{"compound": "Y₂ScRhGa₃Sn₂", "space_group": "Amm2", "method": "r2SCAN", "CIELAB lightness L*": 78, "redness (a*)": -2, "color parameter b*": 2, "C*": 3}
{"compound": "LaNi2Sb2", "space_group": "C2/m", "method": "r2SCAN", "CIELAB lightness L*": 73, "redness (a*)": 2, "color parameter b*": 4, "C*": 4}
{"compound": "BaRhPtBi₂", "space_group": "P2₁/m", "method": "r²SCAN+rVV10", "CIELAB lightness L*": 74, "redness (a*)": 2, "color parameter b*": 9, "C*": 10}
{"compound": "Nb₃Ru₄Cu", "space_group": "I4/mmm", "method": "r2SCAN", "CIELAB lightness L*": 83, "redness (a*)": -1, "color parameter b*": 1, "C*": 1}
{"compound": "Ru₂Rh₂Pt", "space_group": "P-3m1", "method": "r2SCAN", "CIELAB lightness L*": 89, "redness (a*)": 1, "color parameter b*": 0.00, "C*": 1}
{"compound": "Ta₃CAs", "space_group": "Cmcm", "method": "r2SCAN", "CIELAB lightness L*": 75, "redness (a*)": 3, "color parameter b*": 0.00, "C*": 3}
{"compound": "MoIrZn₂", "space_group": "P4mm", "method": "r2SCAN", "CIELAB lightness L*": 79, "redness (a*)": -1, "color parameter b*": 0.00, "C*": 1}
{"compound": "Na9Sn4", "space_group": "P63/mmc", "method": "r2SCAN", "CIELAB lightness L*": 69, "redness (a*)": 1, "color parameter b*": -15, "C*": 15}
{"compound": "Pt₂Bi₃", "space_group": "R-3c", "method": "r²SCAN+rVV10", "CIELAB lightness L*": 83, "redness (a*)": 1, "color parameter b*": 3, "C*": 3}
{"compound": "NbRh₅", "space_group": "Cmmm", "method": "r2SCAN", "CIELAB lightness L*": 86, "redness (a*)": 2, "color parameter b*": 0.00, "C*": 2}
{"compound": "ZrTaGa", "space_group": "Ima2", "method": "r2SCAN", "CIELAB lightness L*": 77, "redness (a*)": 0.00, "color parameter b*": 0.00, "C*": 0.00}
{"compound": "SrPd₂SbAs", "space_group": "I4/mmm", "method": "r2SCAN", "CIELAB lightness L*": 73, "redness (a*)": 0.00, "color parameter b*": 9, "C*": 9}
{"compound": "Ag3BO3", "space_group": "P63/mmc", "method": "r²SCAN+rVV10", "CIELAB lightness L*": 48, "redness (a*)": 0.00, "color parameter b*": -6, "C*": 6}
{"compound": "Ag5AuTe4", "space_group": "C2/m", "method": "r²SCAN+rVV10", "CIELAB lightness L*": 69, "redness (a*)": 0.00, "color parameter b*": -2, "C*": 2}
{"compound": "Mg₂Zn₂Al₃", "space_group": "C2/m", "method": "r2SCAN", "CIELAB lightness L*": 92, "redness (a*)": -1, "color parameter b*": -1, "C*": 2}
{"compound": "Y₄BiTe₂Se", "space_group": "P2/m", "method": "r²SCAN+rVV10", "CIELAB lightness L*": 58, "redness (a*)": 1, "color parameter b*": 0.00, "C*": 1}
{"compound": "Ca2Ir4PtB4", "space_group": "Fmmm", "method": "r2SCAN", "CIELAB lightness L*": 77, "redness (a*)": 1, "color parameter b*": 7, "C*": 7}
{"compound": "Sc₅CdZn₄", "space_group": "P4/mmm", "method": "r2SCAN", "CIELAB lightness L*": 75, "redness (a*)": 0.00, "color parameter b*": 3, "C*": 3}
{"compound": "LaPd₁₂", "space_group": "I4/mmm", "method": "r2SCAN", "CIELAB lightness L*": 81, "redness (a*)": 0.00, "color parameter b*": 3, "C*": 3}
{"compound": "Fe2Rh4ZnAl", "space_group": "P4/mmm", "method": "r2SCAN", "CIELAB lightness L*": 81, "redness (a*)": 0.00, "color parameter b*": -2, "C*": 2}
{"compound": "Nb₂N₃", "space_group": "Pnma", "method": "r2SCAN", "CIELAB lightness L*": 69, "redness (a*)": 0.00, "color parameter b*": -1, "C*": 1}
{"compound": "La₂AuAl₇", "space_group": "P4mm", "method": "r2SCAN", "CIELAB lightness L*": 82, "redness (a*)": 1, "color parameter b*": 1, "C*": 2}
{"compound": "Hf₃ZnIn₂", "space_group": "P4/mmm", "method": "r2SCAN", "CIELAB lightness L*": 74, "redness (a*)": 2, "color parameter b*": 0.00, "C*": 2}
{"compound": "Ba₂SbO₂Se₂", "space_group": "I4/mmm", "method": "r2SCAN", "CIELAB lightness L*": 53, "redness (a*)": 5, "color parameter b*": -6, "C*": 8}
{"compound": "Ta₅Ru₆Zn", "space_group": "Cmmm", "method": "r2SCAN", "CIELAB lightness L*": 77, "redness (a*)": 1, "color parameter b*": -4, "C*": 4}
{"compound": "NaPd₃Sn₂", "space_group": "P6mm", "method": "r2SCAN", "CIELAB lightness L*": 78, "redness (a*)": 1, "color parameter b*": 3, "C*": 3}
{"compound": "Ta6Mo5Pt", "space_group": "Immm", "method": "r2SCAN", "CIELAB lightness L*": 82, "redness (a*)": 0.00, "color parameter b*": 5, "C*": 5}
{"compound": "ErNiIn", "space_group": "P-62m", "method": "r2SCAN", "CIELAB lightness L*": 78, "redness (a*)": -5, "color parameter b*": 3, "C*": 6}
{"compound": "Sr2Au7Sn", "space_group": "P-4m2", "method": "r2SCAN", "CIELAB lightness L*": 81, "redness (a*)": -2, "color parameter b*": 14, "C*": 15}
{"compound": "cubic Laves phase HfW₂", "method": "r2SCAN", "CIELAB lightness L*": 81, "redness (a*)": 1, "color parameter b*": -3, "C*": 3}
{"compound": "Sr₂Ir₃Al₉", "space_group": "Cmcm", "method": "r2SCAN", "CIELAB lightness L*": 71, "redness (a*)": -1, "color parameter b*": -4, "C*": 4}
{"compound": "BaZn₃Al₄", "space_group": "P4/mmm", "method": "r2SCAN", "CIELAB lightness L*": 81, "redness (a*)": 2, "color parameter b*": -5, "C*": 5}